First-principles data

bare Mo(110), MoO2Cl2 adsorbed on a full inhibitor layer of trimethylamine (bound by NMe3 → C3H8N* + ½ H2; 3.3 per nm²), 1.54 nm² cell by r²SCAN+rVV10 => closest O···Mo contact, O of the molecule to Mo of the surface 2.10 Å, smallest adsorbate–substrate Mo–Mo separation 2.55 Å, Mo height of the precursor above the pristine layer's top heavy atom -1.4 Å, net Bader charge of the adsorbed molecule -2.67 e